According to PBE0-D3(BJ)//ωB97X-D3(BJ), the gas-phase conversion of Ta(CH3O)2(CH3)Cl2 to Ta(CH3O)3Cl2 via protonolysis by CH3OH with release of CH4 (remark: the same calculation in ωB97M-V missed its lab check on transition metals' reaction enthalpies) has a reaction enthalpy ΔHr (298 K) of -146.3 kJ/mol.

At the PBE0-D3(BJ)//ωB97X-D3(BJ) level, PtF6 + (CH3)2NNH2 → Pt(CH3N(CH3)NH)F5 + HF (protonolysis, gas phase) (remark: the same calculation in ωB97M-V missed its lab check on transition metals' reaction enthalpies; strong spin-orbit coupling is left out) shows a reaction enthalpy ΔHr (298 K) of -413.1 kJ/mol.